{"compound": "INT2 for aqueous H3PO4-assisted Si–N hydrolysis of the Si3N4 model cluster Si(OH)3-NHSiF3", "system": "3 further explicit waters, etchant at 1 mol/L, associative path; at this point: adduct", "method": "B3LYP-D4/C-PCM", "Si-N bond distance (bond to the leaving group) [Å]": 2.102}